DFT results

(101) surface of α-cristobalite SiO2 with 4.9 Q³ silanols/nm², band of the O-H stretch of weakly hydrogen-bonded OH bonded to Si (one mode per cell) at the reacting site after the step Hf-O-H* + SiMe3(NMe2) → Hf-O-SiMe3* + HNMe2 (earlier: HfCl4 binds at O-H and loses Cl as HCl, then H2O replaces the grafted group's Cl with OH, releasing HCl (three times)), 1.6 nm² cell by PBEsol (remark: not checked against measurements; another conformer than in r2SCAN+rVV10; a dipole slope is far from the other methods'; the product may have lower forms) -> infrared intensity per cell for polarization perpendicular to the surface 13 km/mol